amorphous indium zinc oxide with an atomic In:Zn ratio of 1:5, O atom (bonded to 1 In and 3 Zn; 3.91 Å from the defect) at interstitial H (charge -1; as a hydroxyl; nearest metals Zn at 2.3 Å, Zn at 2.3 Å, In at 2.5 Å, Zn at 2.6 Å and Zn at 2.6 Å) | LAK on r2SCAN geometries (remark: such values missed their lab check; a learned potential made the glass; it may ionize in a larger cell; metals trap two of the electrons, and in HSE06 such forms are almost never as stable as charge +1; includes a lasting rearrangement of the glass; the sign means little, as η is near 1) | nuclear quadrupole coupling constant C_Q of ¹⁷O -1.32 MHz
amorphous gallium zinc oxide with an atomic Ga:Zn ratio of 2:1, O atom (bonded to 1 Ga and 2 Zn at 1.85 to 1.92 Å), sample 1, generated by quenching, no defect introduced | DFT-r2SCAN (remark: such values missed their lab check; a learned potential made the glass) | nuclear quadrupole coupling constant C_Q of ¹⁷O 4.59 MHz | asymmetry parameter η of the electric field gradient tensor 0.48
Ga2O3 in the amorphous state, O atom (bonded to 3 Ga at 1.81 to 1.90 Å) (the lower in coupling of 2 such), sample 1, generated by quenching, no defect introduced | LAK on r2SCAN geometries (remark: such values missed their lab check; a learned potential made the glass) | nuclear quadrupole coupling constant C_Q of ¹⁷O 4.90 MHz
non-crystalline InGaZnO4 formed by cooling at 3 kelvin per picosecond, O atom (bonded to 1 In and 2 Ga; 3.72 Å from the defect) at interstitial H (charge -1; as a hydroxyl; nearest metals In at 2.5 Å, Zn at 2.6 Å, In at 2.6 Å, Ga at 2.8 Å and Zn at 2.8 Å) | HSE06 on r2SCAN geometries (remark: such values missed their lab check; a learned potential made the glass; it may ionize in a larger cell; metals trap two of the electrons, and in HSE06 such forms are almost never as stable as charge +1) | nuclear quadrupole coupling constant C_Q of ¹⁷O 4.42 MHz